- single Ni adatom at a square-microfacet (A-type) step on the Au(111) surface: RPBE energy at the step's foot relative to the terrace -0.706 eV
- a single Sn adatom at an A step (with a square microfacet) of Ni(111): r2SCAN+rVV10 energy at the step's foot relative to the terrace -0.854 eV
- single Mo atom adsorbed at a close-packed step of Pt(100): r2SCAN+rVV10 (remark: the adatom is metastable, as it's lower once it enters or rearranges the surface; functionals disagree on its spin) energy at the step's foot relative to the terrace -0.293 eV